| crystal | space group | system | functional | remark | result |
|---|---|---|---|---|---|
| chlorinated (110) face of rutile-phase TiO2 carrying 2.6 terminally bound and 2.6 bridge-bonded chlorine atoms per nm² | - | etch step *TiCl2 + *O + HF(g) + H2O(g) → *TiCl2-F + *O-H + H2O(g), where F is shared with Ti (HF splitting its H-F bond over TiCl2 and O, with H2O as the proton's relay), site with one Ti having initial d(Ti–O) = 1.83, 1.84, 1.96, 2.01 Å and d(Ti–Cl) = 2.47, 2.50 Å, cell area 1.15 nm² | r2SCAN+rVV10 | not checked against measurements; includes the strain of a crowded layer; sensitive to the slab's thickness | co-adsorption energy of both molecules before reaction (negative if bound) -2.33 eV |
| (2×2) phase of fcc-site O on Ir(111) at 1/4 ML coverage | - | Cl atom (bonded to Si; one of 2 alike) of intact adsorbed SiMeCl3, θ = 0.98 nm⁻² | RPBE ΔSCF on r2SCAN+rVV10 geometries | its lab check passed, but had no case like this; at best metastable, as a reacted form is lower; the hole is probably overscreened in this small cell; a charge-transfer final state, so the main line may lie higher | core-level Cl 2p3/2 binding energy (from the Fermi level, calibrated to one measured line) 200.07 eV |
| Ti solute atom at a CSL interface of Cu(111) and W(110) | - | 1 solute per 1.11 nm², 10:8 surface unit cell match, twist angle 5.3°, W strain -0.3% and -2.3% | GGA-PBEsol | the same calculation in r2SCAN missed its lab check; an idealized interface, with no sites tried inside the W; the conductor would break within itself first | Rice-Wang change in the work of separation per solute atom (negative if embrittling) (solute on the Cu fracture surface) 0.37 eV |
| W | Im-3m | randomly placed Ag atoms on W sites, 12.0 per 100 lattice sites | r2SCAN on PBEsol geometries | - | density of states at the Fermi level 0.49 states/(eV atom) |
| O-site vacancy in 1:5 In:Ga amorphous oxide (cation atomic ratio) | - | O environment 1In + 2Ga, 10-site mean | HSE | a learned potential made the glass; not checked against measurements; the RPA puts such levels lower in energy | transition level below conduction band (+2/0) 0.39 eV; transition level below conduction band (+2/0, after any downhill hop at each charge) 0.05 eV |
| SiO2/4H-SiC structure with polar interfaces | - | Si atom (bonded to 3 C at 1.86 to 1.88 Å and 1 Si at 2.18 Å; bonded to the added Si; 1.4 Å into the 4H-SiC from the interface at the C face (000-1) of 4H-SiC) at Si on C's site (charge 0; 0.4 Å into the 4H-SiC from the interface at the C face (000-1) of 4H-SiC) in a stack | r2SCAN ΔSCF on HSE06 geometries | atoms' shifts narrowly missed their lab check; one small model of the interface; the frozen core made Si's shifts 12% too large in test molecules | core-level Si 2p binding-energy shift (relative to the same atom without the defect) -0.68 eV |
| cubic Nb | #229 | interstitial rhodium (Rh(i)) diffusion | RPBE on r2SCAN geometries | not checked against measurements | solution energy at the highest saddle (against bulk Rh) 2.11 eV |
| Ru(0001), with a full layer of H in fcc hollows | - | surface Ru atom (bonded to 2 H and 9 Ru, and to Si of the adsorbate; level with the adsorbate-free surface's top heavy atom) beside intact adsorbed SiH3, coverage 0.99 per nm² | PBEsol ΔSCF on r2SCAN+rVV10 geometries | its lab check passed, but had no case like this; a bond of the surface opens | core-level Ru 3d5/2 binding energy (from the Fermi level, calibrated to one measured line) 279.70 eV; core-level Ru 3d5/2 binding-energy shift (relative to the substrate's own line) -0.29 eV |
| Si(OSiH3)2(OH)-OH + HF2⁻ + NH4⁺ reaction (aqueous, Si-O cleavage, SiO2 cluster model) | - | 3 additional explicit water molecules, 1 M preassociated etchant, associative pathway | ωB97M-V/C-PCM//B3LYP-D4 | this method missed its lab check; the change with temperature is unreliable | log10 of the Eyring rate per bond in s⁻¹ (80 °C, 1 mol/L of preassociated etchant) 1.7 |
| amorphous multicomponent oxide with In, Ga and Zn cations in a mole ratio of 3:1:1 | - | In atom (bonded to 6 O; 3.90 Å from the defect) at interstitial H (charge -1; as a hydroxyl; nearest metals Ga at 2.4 Å, Zn at 2.5 Å, In at 2.6 Å, In at 2.8 Å and In at 2.9 Å) | LAK on r2SCAN geometries | such values missed their lab check, which had only other elements; a learned potential made the glass; it may ionize in a larger cell; metals trap two of the electrons, and in HSE06 such forms are almost never as stable as charge +1; includes a lasting rearrangement of the glass | quadrupole coupling C_Q of ¹¹⁵In 135 MHz |
| Σ3 (111) symmetric tilt grain boundary about the [1-10] axis in CsCl-type NiAl, with Sn substituting for Al | - | GB solute coverage = 1.76 atoms nm⁻² | r²SCAN | not checked against measurements | segregation energy from the same sort of site in bulk NiAl (negative if bound) (most stable site) -0.90 eV |
| interstitial O in amorphous In-Ga-Zn oxide (In:Ga:Zn = 2:1:3) | - | at a site where it rests at charge 0 as a peroxide ion, with O bonded to Zn at 2.01 Å, Ga at 2.13 Å, Zn at 2.39 Å, and O bonded to Zn at 1.98 Å, Zn at 2.09 Å, In at 2.50 Å, Fermi level at the conduction band minimum, against ½O2 | HSE | a learned potential made the glass; not checked against measurements, and a related check on crystals missed; one site in one model; includes a lasting rearrangement of the glass | formation energy (charge -2) -0.20 eV |
| amorphous InGaZnO4 (quenching rate = 3 K/ps) with one O atom replaced by Cl | - | average over sites | HISS + transition-state theory with r2SCAN prefactors | a learned potential made the glass; not checked against measurements; a lower hop is often missed; one hop doesn't show how mobile it is | log10 of the lowest-barrier hop's rate per second (charge +1, Cl moves to another place, at 100 °C) -17.7; log10 of the lowest-barrier hop's rate per second (charge +1, Cl moves to another place, at 250 °C) -8.8; log10 of the lowest-barrier hop's rate per second (charge +1, Cl moves to another place, at 400 °C) -3.9 |
| polar Pca2₁ phase of Hf0.5Zr0.5O2 with 9.38 cat.% Al and 9.38 cat.% V | - | fully relaxed, single Hf13Zr13Al3V3O64 SQS | LDA | linear only in small fields | mean static permittivity (at fixed strain) 32.1; static permittivity along the long axis a (at fixed strain) 30.0; static permittivity along b (at fixed strain) 30.5; static permittivity along the polar axis c (at fixed strain) 35.8 |
| the reaction Co(acac)3* → Co(acac)2* + acac* on Si-terminated CoSi2(111) precovered with 16.1 Si per nm² | - | 1.49 nm² cell, acac: acetylacetonate | optB88-vdW//rev-vdW-DF2 | the same calculation in rev-vdW-DF2 missed its lab check on clean surfaces' barriers; the barrier may be far too high, as the path may not begin at the reactant's lowest pose; DFT didn't follow the whole path; it binds differently on the clean surface; the clean surface's value is doubtful | energy of the transition state less that on the clean surface, both relative to the gas 0.28 eV |
| HfO2/SiO2 bilayer on (110) silicon | - | Hf atom (bonded to 6 O at 1.89 to 2.72 Å; 5.2 Å from the defect's centre; 2.2 Å into the amorphous HfO2 from the SiO2/HfO2 interface nearest the channel's lower face) at interstitial H (charge -1; 3.7 Å into the amorphous HfO2 from the SiO2/HfO2 interface nearest the channel's lower face) in a stack | r2SCAN ΔSCF on HSE06 geometries | atoms' shifts narrowly missed their lab check; one small model of the interface; includes a wider rearrangement of the stack; a final state kept from drawing electrons into an empty level; the frozen core made Hf's shifts 21% too large in test molecules | core-level Hf 4f binding-energy shift (relative to the mean line inside the amorphous HfO2 without the defect) -0.16 eV |
| amorphous In-Ga oxide (In:Ga = 2:1) | - | In atom (bonded to 6 O; 3.16 Å from the defect) at interstitial H (charge -1; as H on metal; nearest metals In at 1.8 Å, In at 2.3 Å, Ga at 2.5 Å, In at 3.2 Å and Ga at 3.5 Å) | LAK on r2SCAN geometries | such values missed their lab check, which had only other elements; a learned potential made the glass; usually not the lowest form at this charge | quadrupole coupling C_Q of ¹¹⁵In 215 MHz |
| o-HfO2 | #29 | scandium–aluminum defect pair (Sc(Hf)–Al(Hf)), charge -1, spin 1/2, about C1 symmetry, nucleus: O with 1 Al at 1.99 Å and 2 Hf at 2.05 to 2.17 Å, 2.32 Å from the atom with the most spin | r2SCAN on HSE06 geometries | this charge is never the stable one; the electron may be partly the host's own | quadrupole coupling eQVzz/h of ¹⁷O -2.50 MHz; net spin on the atom (in its Voronoi cell) 0.215 electrons |
| TaF5* → TaF4* + F* step on Si-terminated TaSi2(10-12) at a CH3 precoverage of 6.5 nm⁻² | - | simulation cell of 1.53 nm² in the surface plane | RPBE//rev-vdW-DF2 | the surface itself rearranges; the layer rearranges into a higher form than its reference, and a lower one may exist; getting through the layer probably has a higher barrier; it binds differently on the clean surface | energy of the transition state less that on the clean surface, both relative to the gas 1.01 eV |
| interface-adjacent In vacancy in the Al2O3/In0.5Ga0.5As(001) heterostructure with a cation-terminated In0.5Ga0.5As surface | - | 9.3 Å into the In0.5Ga0.5As from interface 2, the lower cation-terminated (001) face of In0.5Ga0.5As against Al2O3, at a site bonded to 4 As | r²SCAN | one site in one model; a metastable level in HSE06; the defect moves or rebonds away from this site; the same calculation in HSE06 missed its lab check | transition level above valence band of In0.5Ga0.5As (+1/-1) 0.16 eV |
| CHOH adsorbed on the Rh(111) surface with 1.9 preadsorbed EtCp ligands per nm² | - | simulation cell of 1.57 nm² in the surface plane | optB88-vdW//rev-vdW-DF2 | the same calculation in rev-vdW-DF2 missed its lab check on clean surfaces; the clean surface's cell may differ in width | change in adsorption energy from the clean surface (positive if weaker) 0.05 eV |
| α-quartz SiO2 | #154 | mercury atom occupying a silicon lattice site (Hg(Si)), charge +1, spin 3/2, about C1 symmetry, nucleus: Si with 4 O at 1.59 to 1.69 Å, 3.96 Å from the atom with the most spin | r2SCAN on HSE06 geometries | a lower, rearranged state exists; the ground state is unsure; the isotropic part lacks core polarization | isotropic ²⁹Si hyperfine coupling a 8.72 MHz; axial ²⁹Si hyperfine coupling b (A∥ = a + 2b) -0.19 MHz |
| cleavage of the Si-N bond in Si(NH2)(OH)2-NH2 (Si3N4 cluster model) by aqueous F⁻ in the presence of NH4⁺ | - | 3 additional explicit water molecules, 1 M preassociated etchant, associative pathway | r2SCAN-D4/SMD//B3LYP-D4 | this method missed its lab check; the change with temperature is unreliable; ωB97M-V's Si-N barriers are far below those from measured etch rates | log10 of the Eyring rate per bond in s⁻¹ (80 °C, 1 mol/L of preassociated etchant) 6.1 |
| a-In-Zn-O (cation ratio In:Zn = 1:3) | - | O atom (bonded to 1 In and 2 Zn; to 1 In and 3 Zn without the defect; 2.91 Å from the defect) at interstitial H (charge -1; as a hydroxyl; nearest metals Zn at 2.2 Å, Zn at 2.4 Å, Zn at 2.5 Å, Zn at 2.5 Å and Zn at 2.6 Å) | HSE06 on r2SCAN geometries | such values missed their lab check; a learned potential made the glass; it may ionize in a larger cell; metals trap two of the electrons, and in HSE06 such forms are almost never as stable as charge +1 | quadrupole coupling C_Q of ¹⁷O 5.47 MHz |
| gaseous BCl2(OSiMe3) | - | name: dichloro(trimethylsiloxy)borane | binary-encounter-Bethe (BEB) theory on G0W0 levels//ωB97X-D3(BJ) | not checked against measurements | electron-impact ionization rate coefficient (Maxwellian electrons, kT = 2 eV) 3.2e-16 m³/s; electron-impact ionization rate coefficient (Maxwellian electrons, kT = 3 eV) 3.3e-15 m³/s; electron-impact ionization rate coefficient (Maxwellian electrons, kT = 5 eV) 2.6e-14 m³/s; electron-impact ionization rate coefficient (Maxwellian electrons, kT = 10 eV) 1.5e-13 m³/s |
| Si(100)-(2×1), with one Cl on each dimer atom | - | one impact of a neutral 25 eV Kr atom, incident along the normal, aimed at a point 0.1 Å from the highest Si atom, on a line that passes 0.75 Å from Cl 1.9 Å above the top and 0.10 Å from Si at the top, slab at 0 K, depths below the host's highest atom, negative above it | r2SCAN molecular dynamics | one trajectory, not a mean | distance from the projectile to its nearest atom (at 1.3 fs) 3.83 Å; distance from the projectile to its nearest atom (at 9.8 fs) 3.20 Å; distance from the projectile to its nearest atom (at 18.5 fs) 2.58 Å; distance from the projectile to its nearest atom (at 27.4 fs) 2.06 Å; distance from the projectile to its nearest atom (at 33.6 fs) 1.92 Å; distance from the projectile to its nearest atom (at 40.3 fs) 2.08 Å |
| B1 MgO | - | fluorine–boron defect pair (F(O)–B(Mg)), charge -1, spin 1/2, about Cs symmetry, nucleus: O with 1 B at 1.41 Å and 5 Mg at 2.01 to 2.42 Å, 1.41 Å from the atom with the most spin | r2SCAN on HSE06 geometries | in a test radical the isotropic part was over 25% off the all-electron value | isotropic ¹⁷O hyperfine coupling a -24.9 MHz; axial ¹⁷O hyperfine coupling b (A∥ = a + 2b) -14.7 MHz |
| amorphous Si2N2O surface with 1.7 NH2/nm², 3.4 OH/nm² and 3.4 NH/nm² | - | etch step (*N)(*O)2SiF + HF(g) + HF(g) → (*N)(*O)SiF2 + *OH + HF(g) (HF breaking the Si-O back bond, with a second HF as the proton's relay), at the Si initially bonded to F (1.59 Å), O (1.62 Å), O (1.62 Å) and N (1.70 Å), breaking its 1.62 Å bond, 1.18 nm² cell | r2SCAN+rVV10 | not checked against measurements; one patch of a glass that a learned potential made; one site of one small amorphous model; the surface is metastable, as it has a lower form | co-adsorption energy of both molecules before reaction (negative if bound) -1.54 eV |
| amorphous Ga-Zn oxide (Ga:Zn = 2:1) | - | O atom (neighbours Ga at 1.82 Å (which has 4 O), Ga at 1.83 Å (4 O), Zn at 2.03 Å (4 O)), defect-free, quenched sample 3 | r2SCAN ΔSCF | not checked against measurements; a learned potential made the glass | core-level O 1s binding-energy shift (relative to its element's mean in the defect-free film) 0.04 eV |
| a-In-Zn-O (cation ratio In:Zn = 1:1) | - | Zn atom (bonded to 4 O at 1.88 to 2.07 Å), defect-free, melt-quenched sample 6 | LAK on r2SCAN geometries | such values missed their lab check; a learned potential made the glass | quadrupole coupling C_Q of ⁶⁷Zn -31.1 MHz |
| SiFI3* → SiI3* + F* on the Si-terminated (10-11) surface of hexagonal MoSi2 | - | - | optB88-vdW//rev-vdW-DF2 | the same calculation in rev-vdW-DF2 missed its lab check | activation barrier from the adsorbed reactant 1.03 eV; energy of the transition state relative to the gas-phase reactant 0.21 eV |
| a-Ga-Zn-O (cation ratio Ga:Zn = 5:1) | - | 14 non-hydroxyl O atoms (those within 4 Å of the defect) at interstitial H (charge +1; as a hydroxyl; nearest metals Ga at 2.4 Å, Zn at 2.5 Å, Zn at 2.5 Å, Ga at 2.6 Å and Ga at 2.8 Å) | r²SCAN | not checked against measurements; a learned potential made the glass; without the cell's charged background, about 0.2 eV higher per unit of positive charge | mean initial-state O 1s binding-energy shift (relative to the same atoms without the defect) 0.16 eV |